Calculated properties

[RPBE//r2SCAN+rVV10] α-quartz SiO2(0001) (bare, siloxane-bridged surface, no silanols), etch step (*O)2SiF2 + HF(g) + HF(g) → (*O)SiF3 + *OH + HF(g) (HF breaking the Si-O back bond, with a second HF as the proton's relay; once the site has reacted with 2 HF), 1.44 nm² surface cell (remark: r2SCAN+rVV10 missed its lab check on barriers): activation barrier (from the adsorbed state) = 0.96 eV, transition-state energy (relative to the separated reactants) = 0.75 eV, reverse barrier (from the adsorbed products) = 0.94 eV